## ordered W₀.₇₅Mo₀.₂₅S₁.₇₅Se₀.₂₅ (space group #156), V_S (q = 0) (site 4 of 7), vs. pure elements, 48 atoms/cell
PBE+D3(BJ) results
defect formation energy: 3.6 eV

## Ti-V-Pt compound Ti₂VPt (space group #225), v_Pt (q = 0), vs. pure elements, 32 atoms/cell
GGA-PBEsol results
defect formation energy: 4.7 eV

## ruthenium iridium oxide (RuIrO₄) (space group #65), V_O (q = 0) (next to 2 Ir and 1 Ru), -1.5% equibiaxial strain parallel to (100) ({110} of the underlying tetragonal lattice), 24-atom simulation cell, pure elements as reservoirs
SCAN results
remark: doubtful: it includes the strain energy of another functional's geometry
defect formation energy: 3.8 eV

## GaAl₂As₂Sb (space group #156), Ga_Al (q = 0) (next to 1 As and 3 Sb), vs. pure elements, 24 atoms/cell
PBE+D4 results
remark: doubtful: it includes the strain energy of another functional's geometry
defect formation energy: 0.1 eV

## ordered W₀.₅Mo₀.₅N (space group #25), V_N (q = 0) (next to 2 Mo and 4 W), vs. pure elements, 32 atoms/cell
r²SCAN results
remark: doubtful: it includes the strain energy of another functional's geometry
defect formation energy: 0.2 eV

## Ge₂Sn (space group #156), V_Ge (q = 0) (site 7 of 8), 36-atom simulation cell, Sn-rich chemical potentials
GGA-PBE results
defect formation energy: 2.2 eV

## sodium zinc arsenide (NaZnAs) (space group #129), Znᵢ (q = 0), vs. pure elements, 24 atoms/cell
GGA-PBEsol results
defect formation energy: 2.2 eV

## ordered Zr₀.₂₅Ti₀.₇₅Si (space group #36), V_Zr (q = 0), vs. pure elements, 32 atoms/cell
GGA-PBE results
defect formation energy: 3.4 eV

## yttrium aluminum nitride (YAl₂N₃) (space group #36), V_N (q = 0) (5-fold site), vs. pure elements, 36 atoms/cell
PET-OMat-S (machine-learned potential) results
defect formation energy: 4.1 eV

## zirconium molybdenum sulfide (ZrMoS₄) (space group #187), V_S (q = 0) (next to 3 Mo), vs. pure elements, 24 atoms/cell
optB88-vdW results
remark: doubtful: it includes the strain energy of another functional's geometry
defect formation energy: 3.5 eV

## barium titanium tin oxide (Ba₂TiSnO₆) (space group #38), V_O (q = 0) (next to 1 Ti), vs. pure elements, 30 atoms/cell
GGA-PBE results
remark: doubtful: it includes the strain energy of another functional's geometry
defect formation energy: 5.4 eV

## GaAl₂AsSb₂ (space group #1), V_Al (q = 0) (site 1 of 4), vs. pure elements, 24 atoms/cell
GGA-PBE results
remark: doubtful
defect formation energy: 2.1 eV